Calculated properties

Within r2SCAN+D4, Na3TeF (Pm-3m) (remark: without LO-TO splitting) is found to have a highest phonon wavenumber at q = 0 (without LO–TO splitting) of 248 cm⁻¹.
Ga2S2Te (Cc) (+3% uniaxial strain along [100]) was studied in PET-MAD-S 1.6 (machine-learned potential), where its atomic volume equals 26 Å3/atom.
Rb2HfCl4Br2 (I4/m) was studied in DFT (r2SCAN), where its static k value equals 6.
Within DFT (PBEsol), ZnIn3PTe4 (P1) is found to have a me* of 0.07 m_0.
MnRhPtAl (F-43m) (in the unit cell of MnCoPtAl) was studied in DFT (PBEsol), where its net magnetic moment μ equals 1.1 μB/atom.
Rb3ScAl2Sb3H3 (R3) was studied in DFT (r2SCAN), where its ΔEf equals -0.5 eV per atom.
Within DFT (r2SCAN), Be2PdO4 (Cmmm) is found to have a crystallographic density Dx of 5.288 g/cc, a mean NN distance of 1.941 Å, an a-axis length of 5.342 Å, a unit-cell parameter b of 7.914 Å, a length of lattice vector c of 2.799 Å and an average of the 6 shortest interatomic distances from the Be site of 1.949 Å.
CuInTe2 (I-42d) was studied in DFT (r2SCAN), where its lowest q = 0 optical phonon frequency ν_opt (minus sign if imaginary) equals 51.29 cm⁻¹.
Ba2ScBiO6 (R-3) was studied in mBEEF (remark: doubtful), where its hole conductivity effective mass (directional harmonic mean) equals 1.424 m_0.
Within DFT (r2SCAN), MgRuIrGe (F-43m) is found to have a computed energy gap of 0.0 eV.
Within PET-OMat-S (machine-learned potential), CsHgSb (R3m) is found to have a stiffness matrix element C11 of 44.98 GPa, a stiffness matrix element C12 of 15.32 GPa, a stiffness matrix element C13 of 3.60 GPa, a stiffness matrix element C33 of 28.16 GPa and a stiffness matrix element C44 of -0.05 GPa.
chalcopyrite silver aluminum ditelluride (8 GPa) was studied in hybrid DFT (HSE06), where its computed minimum vertical band gap equals 2.341 eV. In experiments on AgAlTe2 (I-42d) at ambient pressure, the band gap is 2.27 eV.